According to SCAN, LaLuB₄C₄ (P4/m) (remark: doubtful: it includes the strain energy of another functional's geometry) has an energy of mixing ΔE_mix (reference states: LuB₂C₂ and LaB₂C₂, both in space group P4/mbm) of 37.34 meV atom⁻¹.